First-principles data

rev-vdW-DF2 predicts that the decomposition of surface-bound HCOOH to surface-bound HCOO and hydrogen adatom on Ir(111) has a d_TS(O-H), breaking bond of 1.61 Å, an abs(ν_imag) at the TS, rigid slab of 222 cm-1, a net adsorbate charge at the transition state from Bader analysis of -0.34 e and a ZPE difference between transition state and initial state of -0.15 eV.
DD-r2SCAN predicts that a substitutional Hg impurity (Hg(Ge)) in alpha-Ge (total magnetization (μB): 1 for q = -1, 0 for q = -2) has a (1−/2−) charge transition level above the VBM of 0.32 eV and a (1−/2−) charge transition level below the CBM of 0.38 eV. Experimentally, Ge (Fd-3m) has a defect level above the valence band of 0.087 eV (for Hg, double acceptor, first level).
RPBE ΔSCF on r2SCAN+rVV10 geometries gives an F atom (bonded to H, and to Mo of the surface) of intact adsorbed HF on bare Mo(110) (coverage 0.89 per nm²) (remark: not checked against measurements; at best metastable, as a reacted form is lower) a F 1s binding energy shift relative to F bonded to H in gas-phase HF (work function of the adsorbate-free surface added) of -3.83 eV.
rev-vdW-DF2 predicts that CH4 adsorbed on Rh(111) precovered with 7.9 CH3 per nm² (1.01 nm² cell) (remark: the search may have missed a lower arrangement of the layer) has a C–H bond length in the adsorbate of 1.10 Å.
DD-r2SCAN gives Os on Zr's site in monoclinic ZrO2 (P21/c) (net spin 0 μB at charge -2 and 1 μB at charge -3, in a metastable form at charge -2) (remark: a lower electronic state was found; one charge is never the lowest (negative U); one vibration describes it poorly; from an extrapolated curve; such values missed their lab check) a Huang–Rhys factor on the q = -3 potential energy surface, starting from the q = -2 structure of 140.
B3LYP-D4/C-PCM predicts that the second transition state in the aqueous cleavage of the Si-F bond of Si(SiH3)3-F (a cluster model of silicon after a halogen's etch) by water (6 further explicit waters, in pure water, associative path; at this point: Si-F breaks and H transfer) has a Si–F_LG distance (LG: leaving group) of 1.900 Å and a magnitude of the imaginary frequency ν‡ of 460 cm-1.
PBE0-D3(BJ) on r2SCAN+rVV10 geometries gives the reaction Ge-O + H2O → Ge-OH + H-O of one molecule with one Ge-O bond in amorphous GeO2 (mean over 3 typical bonds) (remark: the same calculation in r2SCAN+rVV10 missed its lab check on reaction energies; a learned potential made the glass; at some sites the attacked bond doesn't fully break) a Δ_rE relative to the infinitely separated molecule and glass, negative if exoergic of 0.26 eV.
ωB97M-V//r2SCAN+rVV10 gives the reaction Hf* + 4 Cl* + 3 Hacac(g) → Hf vacancy + HfCl(acac)3(g) + 3 HCl(g) at a top Hf atom (originally bonded to 4 O and 3 Cl) on chlorinated (-111) facet of m-HfO2 carrying 9.2 Cl per square nanometre (1.31 nm² surface cell) (remark: r2SCAN+rVV10 missed its lab check on which materials etch; includes the strain of a crowded layer; may include a rearrangement of the surface) a ΔE_overall per atom removed of 0.58 eV.
HSE06-D3(BJ)//r2SCAN+rVV10 predicts that the reaction O-SiMe3* + H2O → O-H* + SiMe3(OH) (inhibitor's displacement; following O-H* + SiMe3(NMe2) → O-SiMe3* + HNMe2; the grafted Si is bonded to one O of the surface) on α-cristobalite SiO2(101) with 4.9 single silanols per nm² (1.63 nm² cell) (remark: not checked against measurements) has an energy of adsorption before reaction, with negative values for bound states of -0.68 eV, an energy of reaction between isolated reactants and isolated products of 0.62 eV, an energy of the adsorbed products relative to the separated reactants, before desorption of -0.32 eV and a desorption energy of the gas-phase product of 0.94 eV.
r2SCAN meta-GGA predicts that an In atom (bonded to 4 O; to 5 O without the defect; 2.69 Å from the defect) at an O vacancy (charge +2; the missing O was bonded to 3 In and 1 Zn; nearest metals In at 2.3 Å, Zn at 2.5 Å, In at 2.7 Å, In at 3.2 Å and In at 3.3 Å) in amorphous In-Zn oxide (In:Zn = 1:2) (remark: such values missed their lab check, which had only other elements; a learned potential made the glass) has a C_Q(¹¹⁵In) of -265 MHz and an asymmetry η_Q of the quadrupole coupling tensor of 0.86.
r2SCAN meta-GGA gives a Ga atom (bonded to 5 O; 2.55 Å from the defect) at interstitial H (charge +1; as a hydroxyl; nearest metals Ga at 2.4 Å, Zn at 2.5 Å, Ga at 2.5 Å, Ga at 2.8 Å and In at 2.9 Å) in amorphous In-Ga-Zn oxide (In:Ga:Zn = 2:2:1) (remark: not checked against measurements; a learned potential made the glass; includes a lasting rearrangement of the glass; without the cell's charged background, about 0.2 eV higher per unit of positive charge; with the core hole its sign may differ) a Ga 1s BE shift (initial state only) vs. mean Ga BE of the defect-free film of 0.12 eV and a ΔE_B(Ga 1s, initial state) with respect to the same site in the defect-free cell of -0.27 eV.
r2SCAN-D4//ωB97X-D3(BJ) predicts that gaseous TaF(NH2)⁻ (triplet, anion of: amidofluorotantalum) (remark: the singlet is spin-contaminated, so the true gap is probably about twice this; a ground state's spin is unsure) has a singlet–triplet splitting ΔE_ST (singlet minus triplet, no ZPE) of -0.06 eV.
ωB97M-V//ωB97X-D3(BJ) gives gaseous Al(PH3) (name: (phosphine)aluminium) a spin multiplicity of the ground state of 2.
transition-state theory on r2SCAN+rVV10 predicts that the reaction Ru(tmm)(CO)3 → Ru(tmm)(CO)2* + CO* (Ru(tmm)(CO)3 = tricarbonyl(trimethylenemethane)ruthenium) at a full inhibitor layer of benzotriazole (bound by benzotriazole → C6H4N3* + ½ H2; 5.0 per nm²) on TiN (100), bare (lateral cell area 1.78 nm², under 10 Pa of gas) (remark: not checked against measurements; a surface atom is drawn up, over an unknown barrier; from a constrained structure, not a true saddle; its electronic state is in doubt; with estimated vibrations) has an Arrhenius activation energy referenced to the adsorbed state at 250 °C of 5.93 eV, a log10(ν / s⁻¹) of the reaction out of the adsorbed state at 250 °C of 11.3, a log10 of the first-order rate constant for reaction of the adsorbed species, in s⁻¹, at 250 °C of -45.8 and a log10 γ (γ = reaction probability per collision) at 250 °C of -60.6.
DFT (PBEsol) predicts that Si_Sc–V_Sc defect complex in ScSi (Cmcm, no. 63) (remark: the same calculation in r2SCAN missed its lab check on diffusion in compounds; its lowest form is 2 × Sc vacancy plus Si interstitial) has a defect formation energy (effective), E_f^eff, for the on-stoichiometry crystal at 300 °C of 4.68 eV.
r2SCAN+rVV10 predicts that the reaction H* + H* → H2(g) (recombinative desorption) at the two atoms of one dimer (Si-H and Si-H) on otherwise clean silicon(001)-2×1 with one phosphorus atom in the nearest like top site not bonded to the site (2.36 nm² surface cell) (remark: not checked against measurements) has an E_rxn to fully separated products of 2.13 eV, a reaction energy to the adsorbed products, before desorption of 2.08 eV and a desorption energy of the gas-phase product of 0.05 eV.
rev-vdW-DF2//r2SCAN+rVV10 predicts that the etch step PF3(g) → F (on 1 Al) + PF2 (on 1 Al and 1 N) (PF3 breaking its P-F bond) on unpassivated AlN(10-10) surface (0.93 nm² surface cell) (remark: not checked against measurements) has an energy change on adsorption of the intact reactant (negative if bound) of -0.93 eV and a ΔE (separated reactants → product) of -3.26 eV.
LAK + Boltzmann transport with a constant relaxation time predicts that Ga2Cd2Sr (I4/mmm, no. 139) (r2SCAN-relaxed structure) (remark: the same calculation in r2SCAN missed its lab check on Hall coefficients for a constant mean free path) has an ordinary low-field Hall coefficient R_H for B ∥ a at 295 K (negative for electrons) of 0.682 ×10⁻¹⁰ m³/C, a R_H (ordinary, B → 0, B ∥ c, T = 295 K, negative if electron-like) of -0.355 ×10⁻¹⁰ m³/C and a direction-averaged ordinary low-field Hall coefficient R_H at 295 K (negative for electrons) of 0.336 ×10⁻¹⁰ m³/C.
rev-vdW-DF2//r2SCAN+rVV10 predicts that the reaction HfH3* + F* + SiH4(g) → HfH4* + SiH3F(g) at a top Hf atom (originally bonded to 6 F) on HfF4(100) (1.52 nm² cell) (remark: not checked against measurements) has a ΔE of ligand uptake of 0.90 eV.
B2GP-PLYP-D3(BJ)//ωB97X-D3(BJ) gives gaseous nPrCOOH (name: butyric acid) a first vertical ionization energy of 10.68 eV.
DFT (PBEsol) gives rocksalt-structured GaN with 6.25% of its cation sites taken by Zn and 2.08% by Mo (relaxed lattice parameters and positions (zero stress), one Ga44Zn3MoN48 SQS, no configurational averaging) (remark: the same calculation in HSE06 missed its lab check) a computed energy gap (counting any defect levels) of 0.53 eV.
DFT (PBEsol) predicts that a symmetric Σ33 (118) [1-10] tilt boundary in bcc tungsten (remark: not checked against measurements) has a work of separation, W_sep of 6.02 J/m².
r2SCAN meta-GGA predicts that interstitial Si diffusion in zincblende GaAs (path: the lowest for long-range travel, charge +2) (remark: this method missed its lab check) has a pressure derivative of the migration barrier, dE_m/dP of 4.6 Å3, a rate of change of the diffusion barrier with equibiaxial tensile strain in the (001) plane, lowest value over orientations of -41 meV/%, a strain derivative of the migration barrier for biaxial strain in the (001) plane (tensile positive), maximum over orientations of 11 meV/%, a smallest signed change in migration barrier per unit tensile strain over all orientations, uniaxial stress along [110] of -101 meV/% and a largest (most positive) strain coefficient of the migration energy among orientations, under uniaxial tension along [110] of 60 meV/%.
r2SCAN + dilute-defect thermodynamics gives a Zr self-interstitial (Zr(i)) in AlZr (Cmcm, no. 63) (lowest-energy non-dumbbell interstitial found, in an open site) (remark: not checked against measurements; uses lower magnetic states in which it wasn't relaxed) an effective formation energy at 300 °C in the stoichiometric crystal of 3.90 eV, an E_f^eff (300 °C, 0.2 at.% excess Al) of 4.58 eV and an E_f^eff (300 °C, 0.2 at.% excess Zr) of 3.22 eV.